Simulation summary

- ordered Hf₀.₅Zr₀.₅C (space group R3̄m): PBEsol density of states within about 0.2 eV of the Fermi level 0.150 states/eV per atom, mean Fermi velocity 5.878 10⁵ m/s
- Mo6BC3 (space group Amm2): r2SCAN+SOC density of states within about 0.2 eV of the Fermi level 0.540 states/eV per atom
- Ti2TaNbN4 (space group Pmm2): PBEsol density of states within about 0.2 eV of the Fermi level 0.389 states/eV per atom
- K₂NaCl₃ (space group I4/mmm): r2SCAN mean electron mass 0.45 electron masses
- RuCo (space group R3̄m), lattice fixed to that of RuIr: r2SCAN density of states within about 0.2 eV of the Fermi level 0.943 states/eV per atom, mean Fermi velocity 4.360 10⁵ m/s, spin polarisation near the Fermi level 11.83 %, largest spin moment on one atom 2.079 μB
- Ti2GeSi3 (space group P2/c), +3% biaxial strain in the (001) plane, other dimensions held: r2SCAN theoretical band gap 0.00 eV
- HfZrMo₄N₆ (space group R3), +1.6% biaxial strain parallel to (0001): PBE lattice constant a 5.157 Å, lattice constant c 17.20 Å, density 9.274 g/cm³, mean distance to the nearest neighbour 2.218 Å, shortest distance from Mo to its first shell of neighbours 2.204 Å, longest distance from Mo to its first shell of neighbours 2.265 Å
- Si₂GeC (space group P6₃mc), +4.5% biaxial strain parallel to (0001): LDA volume 15.8 Å³ per atom
- ThFe2 (space group Fd-3m), spins ferromagnetic: PBEsol lattice constant a 7.245 Å, density 12.01 g/cm³, mean distance to the nearest neighbour 2.709 Å
- Ag3Cu3AlSn (space group Pm): MACE-MPA-0 (machine-learned potential) lowest optical phonon at the zone centre (negative if imaginary) 68.68 cm⁻¹
- MoMn (space group R3̄m): LAK (remark: not the ground state; doubtful: it includes the strain energy of another functional's geometry) energy of formation 0.67 eV per atom
- InPd₂BiSb₂ (space group R3m): PBE (remark: doubtful) density of states within about 0.2 eV of the Fermi level 0.484 states/eV per atom